DFT results

Within MACE-MPA-0 (machine-learned potential), RuCoNi [Pmm2, No. 25] is found to have a V/N of 12.1 Å³ per atom. PtPd8Sn2 [Immm, No. 71] was studied in DFT-r2SCAN, where its V/N equals 16.4 Å³ per atom.